* free-standing (111) slab of cubic (Fm-3m) ZrO₂ with 5 cation layers, at +1.5% biaxial strain, bare, held to its symmetry: one-shot HSE06 on r2SCAN+rVV10 orbitals and geometries (remark: not checked against measurements) energy of the corresponding bulk at the same strain with respect to unstrained monoclinic (P21/c) bulk 192.5 meV per cation
* a free-standing (001) film of 6 cation layers cut from polar orthorhombic (Pca21) HfO2, polar axis c, at +1.5% biaxial strain, bare, faces named by its polarization as cut: HSE06 on r2SCAN+rVV10 geometries (remark: not checked against measurements) energy of the corresponding bulk at the same strain with respect to unstrained monoclinic (P21/c) bulk 92.4 meV per cation